Computed values

According to DD-RSH-CAM, Mn_{i} in luzonite Ga0.75Al0.25As [P-43m] (alloy with an ordered atomic arrangement) has a distance from the Mn atom to its nearest neighbour, As (charge +2) of 2.54 Å, a distance from the Mn atom to its nearest neighbour, As (charge +1) of 2.53 Å and a distance from the Mn atom to its nearest neighbour, As (charge 0) of 2.54 Å.